r²SCAN+rVV10 run on methylated amorphous SiO2 (a model of SiOCH), with 2.8 Si-CH3 and 1.4 OH per nm², reaction O-H* + Si2Cl6 → O-SiCl3* + SiHCl3, 1.45 nm² cell (remark: one patch of a glass that a learned potential made; the slab may have a lower form) finished: d_TS(H–Si) of the bond formed in the reaction = 2.11 Å, d_TS(Si–O) of the bond formed in the reaction = 1.76 Å, O–H separation at the saddle point for the bond that breaks = 1.06 Å, Si-Si distance at the transition state, for a bond that the reaction breaks = 2.97 Å, lower limit on the imaginary-mode wavenumber at the TS = 435 cm^-1
r²SCAN+rVV10 run on (001)-(2×1) surface of Si, clean away from the reaction site, reaction SiHCl* → SiCl* + H* (decomposition of an adsorbed fragment; the group's H moves to a surface Si atom that is bonded to its site) bridging neighbouring atoms of two dimers in one row (Si and Si), lateral cell area of 2.36 nm² finished: d(H–Si) at the TS (bond formed) = 1.74 Å, transition-state interatomic distance of the Si–H bond broken in the reaction = 1.79 Å, lower bound on ν‡ (imaginary mode, absolute value) = 226 cm^-1
r²SCAN+rVV10 run on amorphous Al2O3 with 7.2 OH per nm², reaction O-H* + Si2H6 → O-SiH3* + SiH4, 1.11 nm² cell (remark: one patch of a glass that a learned potential made; other bonds change too; the slab has a lower form) finished: d_TS(H–Si) of the bond formed in the reaction = 2.23 Å, d_TS(Si–O) of the bond formed in the reaction = 1.75 Å, O–H separation at the saddle point for the bond that breaks = 1.02 Å, Si-Si distance at the transition state, for a bond that the reaction breaks = 2.87 Å, lower limit on the imaginary-mode wavenumber at the TS = 206 cm^-1, zero-point energy correction to the transition-state energy relative to the separated reactants = 0.02 eV